First-principles data

Within r2SCAN, Ti substituting for Sc (12-fold site) in Sc6ZnTe2 (P-62m) (1 in 18) is found to have an electronic DOS in a window of about ±0.4 eV centered on the Fermi energy of 1.016 states/eV per atom.